{"compound": "amorphous InGaZnO4 of low density (4.75 g/cm³)", "system": "In atom (neighbours O at 2.06, 2.16 and 2.18 Å; H at 1.97 Å; nearest metal Zn at 2.80 Å; 1.59 Å from the defect) with the most spin in its sphere at an O vacancy holding one H (charge 0; as H on metal; the missing O was bonded to 2 In and 1 Zn; nearest metals In at 1.6 Å, Zn at 2.4 Å, In at 2.4 Å, Ga at 3.0 Å and In at 3.7 Å)", "method": "r2SCAN meta-GGA", "remark": "a learned potential made the glass; it may ionize in a larger cell; this form is never the stable one in HSE06", "Ns↑ − Ns↓ in the atom's PAW sphere [electrons]": 0.086, "p spin population ρp inside the atom's PAW sphere [electrons]": 0.059, "local d spin magnetization in the PAW sphere [electrons]": 0.011}
{"compound": "a Ga vacancy near the interface of pseudomorphic Al0.5Ga0.5N on GaN(0001)", "system": "1.0 Å into the Al0.5Ga0.5N from interface 2, the N face, (000-1), of GaN against Al0.5Ga0.5N, at a site bonded to 4 N", "method": "HISS", "remark": "one site in one model; the same calculation in HSE06 missed its lab check", "spacing of the (q/q−1) and (q+1/q) charge transition levels, U_eff = ε(q/q−1) − ε(q+1/q), at q = -1 [eV]": 0.61, "spacing of the (q/q−1) and (q+1/q) charge transition levels, U_eff = ε(q/q−1) − ε(q+1/q), at q = -2 [eV]": 0.39}
{"compound": "a-InZnO (In:Zn = 1:1)", "system": "In atom (bonded to 6 O; 3.97 Å from the defect) at interstitial H (charge -1; as H on metal; nearest metals In at 1.8 Å, Zn at 2.6 Å, In at 3.1 Å, Zn at 3.1 Å and Zn at 3.1 Å)", "method": "r2SCAN meta-GGA", "remark": "not checked against measurements; a learned potential made the glass; usually not the lowest form at this charge; without the cell's charged background, about 0.2 eV higher per unit of positive charge; with the core hole its sign may differ", "In 1s binding energy shift in the initial-state approximation, relative to the In mean in the pristine film [eV]": -0.18, "initial-state In 1s core-level shift (CLS) from the same atom's binding energy in the pristine structure [eV]": 0.02}
{"compound": "fcc Pt", "system": "Mo–vacancy pair (Mo_{Pt}–Vac_{Pt}), in the energetically most favorable arrangement on its migration route", "method": "GGA-PBEsol", "remark": "this method missed its lab check", "relaxation volume [Å^3]": -7.0}
{"compound": "beta-SiC", "system": "B–C complex (B_{Si}–C_{Si}), 3C polytype, charge +1, Cs symmetry, local vibrational mode: the 3rd highest of 6, mostly of atoms other than the defect's C and B, in a phonon gap", "method": "HSE06 at r²SCAN's lattice", "remark": "its lab check passed, but had no case like this; the structure may be metastable in r2SCAN", "vibrational frequency in the harmonic approximation [cm-1]": 691}
{"compound": "reaction Rh(C2H4)2(Cp)* → Rh(C2H4)2* + (Cp)* on Rh(211) precovered with 1.7 (Cp) per nm²", "system": "simulation cell of 1.78 nm² in the surface plane", "method": "optB88-vdW//rev-vdW-DF2", "remark": "the same calculation in rev-vdW-DF2 missed its lab check on clean surfaces' barriers; the saddle has no imaginary mode on a rigid slab; the search may have missed a lower arrangement of the layer; the saddle is mainly another motion than the bond's breaking", "transition-state energy relative to the gas-phase reactant [eV]": -2.42}
{"compound": "P on In's site near the interface of pseudomorphic In0.5Ga0.5As on InP(001)", "system": "6.8 Å into the InP from interface 1, at a site bonded to 4 P", "method": "HSE06 hybrid DFT", "remark": "one site in one model; one charge is only metastable; this method missed its lab check", "defect transition level above the valence band of In0.5Ga0.5As for charge +1 → 0, without lattice relaxation after the transition [eV]": 0.81, "reorganisation energy released in charge state 0 after vertical charge transition from +1 [eV]": 0.23, "defect transition level above the valence band of In0.5Ga0.5As for charge 0 → +1, without lattice relaxation after the transition [eV]": 0.37, "reorganisation energy released in charge state +1 after vertical charge transition from 0 [eV]": 0.22, "ΔQ = (Σ mi ΔR_i²)^½ between charge states +1 and 0 [amu^½ Å]": 3.9}
{"compound": "wurtzite AlN", "space_group": "P63mc", "system": "Li on Al's site next to Si on Al's site, charge 0, spin 1/2, about C1 symmetry, nucleus: N with 4 Al at 1.89 to 1.91 Å, 2.89 Å from the atom with the most spin", "method": "DD-PBE0 on HSE06 geometries", "¹⁴N Fermi contact hyperfine constant [MHz]": 3.37, "dipolar hyperfine coupling T of ¹⁴N (A∥ = A_iso + 2T) [MHz]": 2.44, "quadrupolar coupling constant CQ for nitrogen-14 [MHz]": 0.21, "N↑ − N↓ in the atom's Voronoi cell [electrons]": 0.042}
{"compound": "bare cubic TaN(100), distorted", "system": "surface Ta atom (bonded to 5 N, and to Cl of the adsorbate; 0.6 Å below the adsorbate-free surface's top heavy atom) beside intact adsorbed AlMe2Cl, coverage 0.65 per nm²", "method": "r²SCAN ΔSCF on r²SCAN+rVV10 geometries", "remark": "its lab check passed, but had no case like this; the thin slab distorts; the surface is metastable, as it has a lower form; the slab is probably too thin, so it may be 0.4 eV off", "Ta 4f7/2 relative binding energy (substrate line set to zero) [eV]": -0.11, "initial-state component of the Ta 4f7/2 binding energy shift with respect to the substrate line [eV]": -0.21, "core-hole screening contribution to the Ta 4f7/2 BE shift relative to the substrate signal [eV]": 0.10}
{"compound": "clean α-Al2O3(1-102) surface", "system": "C atom (bonded to 2 C and N) of intact adsorbed aniline, coverage 0.82 × 10¹⁴ cm⁻²", "method": "r²SCAN+rVV10", "bond length d(C-C) [Å]": 1.39, "C-N bond distance [Å]": 1.44, "Δz above the uppermost heavy atom of the adsorbate-free surface [Å]": 2.2}
{"compound": "the aqueous cleavage of the Si-C bond of SiF3-CH2Cl (a cluster model of a low-k film, as made or after a plasma) by acid hydrolysis with H3O⁺", "system": "3 further explicit waters, etchant at 1 mol/L, associative path", "method": "ωB97M-V/C-PCM//B3LYP-D4", "remark": "this method missed its lab check; probably too high, as the hydronium must stay beside the bond", "Gibbs free energy barrier at 25 °C (largest rise from the reactants or any preceding minimum) [kJ mol⁻¹]": 194.4, "log10(k_Eyring/s⁻¹) per bond at 25 °C with 1 mol/L etchant": -21.3}
{"compound": "clean (2×2) adatom-reconstructed Si(111) surface, with rest atoms, after uptake of 7.8 I atoms/nm²", "system": "reaction 1/2 I2(g) → I(surface), lateral cell area of 1.53 nm²", "method": "HSE06//r²SCAN+rVV10", "remark": "r2SCAN+rVV10 missed its lab check on metals; a rebuilt layer, which a real surface needn't reach", "mean ΔE_rxn from zero up to this coverage [eV]": -1.46, "ΔEr averaged over the coverage interval starting at 5.2 nm⁻² and ending at this coverage [eV]": -0.86}
{"compound": "zinc blende GaAs", "system": "Sn–vacancy complex (Sn_{Ga}–Vac_{Ga}), charge -1, spin 1/2, about C1 symmetry, nucleus: Sn with 4 As at 2.58 to 2.61 Å, part of the defect, 4.6 Å from the atom with the most spin", "method": "DD-PBE0 on HSE06 geometries", "remark": "probably depends on the cell's size; sensitive to the k-mesh", "N↑ − N↓ in the atom's Voronoi cell [electrons]": 0.001}
{"compound": "Ti", "space_group": "#194", "system": "substitutional K", "method": "r2SCAN meta-GGA", "remark": "not checked against measurements", "heat of solution of K from bulk potassium [eV]": 4.72}
{"compound": "Pca2_1 HfO2 (010) slab in vacuum (6 cation layers)", "system": "polarization along c, HCl adsorbed on both sides, 1 per side per 26 Å² surface cell", "method": "r²SCAN on r²SCAN+rVV10 geometries", "remark": "not checked against measurements; the bare film is only metastable", "[E(slab + n HCl) − E(bare slab) − n E(HCl)]/n [eV]": -2.070}
{"compound": "amorphous phase of In-Ga-Zn-O with 4:2:3 cation stoichiometry", "system": "O atom (neighbours Ga at 1.86 Å (which has 4 O), Zn at 1.99 Å (4 O), In at 2.12 Å (6 O), Zn at 2.13 Å (4 O)), melt-quench model no. 6, without defects, 1 eV smearing, energy calibration from the experimental ZnO peak position", "method": "LAK with a full core hole on r²SCAN geometries", "remark": "such values missed their lab check; a learned potential made the glass", "photon energy at which the O K-edge absorption cross section first reaches 0.25 Mb [eV]": 532.57, "centroid energy of the O K-edge absorption spectrum between 528 and 548 eV [eV]": 538.30, "energy of the 1st of 3 peaks in the oxygen K-edge X-ray absorption spectrum [eV]": 535.9, "energy of the 2nd of 3 maxima in the oxygen K-edge X-ray absorption spectrum [eV]": 537.7, "O K-edge absorption peak energy (3rd of 3 peaks) [eV]": 543.2}
{"compound": "amorphous SiBCN with 8% H (modelled as Si28B24N54C8H10)", "system": "reaction B-N + HBr → B-Br + H-N of one molecule with one B-N bond, at one 1.44 Å bond picked as typical, with the attacked B bonded to 2 N and 1 C, and the leaving N to 2 B and 1 Si at angles of 98° and 129° to the bond", "method": "r²SCAN+rVV10", "remark": "the glass is a bond-switching model; this glass's gap and easiest reactions may be those of defects", "ZPVE contribution to the reactant-complex energy (w.r.t. the infinitely separated molecule and glass) [eV]": 0.09}
{"compound": "a-Y2Si2O7", "system": "one N2 molecule, at one cell's bottleneck, in a ring of 4 Y, 2 Si and 6 O atoms, centred 1.15 Å from the nearest atom of the undisturbed glass, closest contact N to O 2.32 Å", "method": "r²SCAN on r²SCAN+rVV10 geometries", "remark": "not checked against measurements; a learned potential made the glass; bonds of the glass change; a lower path may be missing", "gas permeation barrier, taken as the maximum insertion energy along the easiest path through the glass with respect to the free gas [eV]": 3.56, "ETS − E_min for diffusion (TS: highest point of the easiest path through the glass, min: lowest-energy site) [eV]": 2.74}
{"compound": "N on Si's site near the interface of pseudomorphic Si0.75Ge0.25 on Si(001)", "system": "0.3 Å into the Si from interface 1, at a site bonded to 4 Si, Fermi level at the VBM of Si0.75Ge0.25, against N2 molecules and Si", "method": "HISS", "remark": "one site in one model; not checked against measurements", "formation energy, charge state +1 [eV]": 1.64, "formation energy, charge state 0 [eV]": 1.79, "formation energy, charge state -1 [eV]": 2.70}
{"compound": "the reaction SiH2Cl2* → SiH2Cl* + Cl* on Si-terminated C54-TiSi2(111) precovered with 4.4 CH3CH(CH3)O per nm²", "system": "1.36 nm² cell", "method": "harmonic transition-state theory on optB88-vdW//rev-vdW-DF2", "remark": "the same calculation in rev-vdW-DF2 missed its lab check on clean surfaces' barriers; the surface itself rearranges; the layer rearranges into a lower form than its reference; an adsorbed state may be short-lived; the layer has a lower arrangement that the search missed; counts from the reactant's rearranged layer; the top may be too high, as its layer is in a higher form than the reactant's; the search may have missed a lower arrangement of the layer; getting through the layer probably has a higher barrier", "lg(k_fwd/s⁻¹) at 200 °C": -3.3, "lg(k_fwd/s⁻¹) at 300 °C": -1.0, "lg(k_fwd/s⁻¹) at 400 °C": 0.7}
{"compound": "gas-phase protolysis WH2Cp2 + H2O2 → WH(OOH)Cp2 + H2", "method": "ωB97M-V//ωB97X-D3(BJ)", "remark": "this method missed its lab check on activation energies", "activation enthalpy ΔH‡ at 298 K for the singlet pathway from isolated reactants [kJ mol⁻¹]": 201.7}
{"compound": "SiClF2(ads) → SiClF(ads) + F(ads) on tetragonal MoSi2(110) (Mo/Si termination)", "method": "optB88-vdW//rev-vdW-DF2", "remark": "not checked against measurements", "ΔE of reaction with adsorbates at infinite separation [eV]": 0.67}
{"compound": "amorphous In-Ga oxide (In:Ga = 2:1)", "system": "O atom (bonded to 1 In and 2 Ga; 2.70 Å from the defect) at interstitial H (charge -1; as H on metal; nearest metals Ga at 1.5 Å, In at 2.5 Å, Ga at 2.6 Å, Ga at 3.1 Å and In at 3.4 Å)", "method": "HSE06 on r²SCAN geometries", "remark": "such values missed their lab check; a learned potential made the glass; usually not the lowest form at this charge; includes a lasting rearrangement of the glass", "¹⁷O quadrupole coupling constant (C_Q) [MHz]": 6.37}
{"compound": "AlH(CH3)Cl on η2-CuAl(001) with mixed Al/Cu termination (cell axes ordered b < c < a)", "method": "optB88-vdW//rev-vdW-DF2", "remark": "the same calculation in rev-vdW-DF2 missed its lab check", "ΔE_ads (negative for stable adsorption) [eV]": -2.10, "E_form using solid Al and CH4, HCl and H2 gases as references [eV]": -2.34}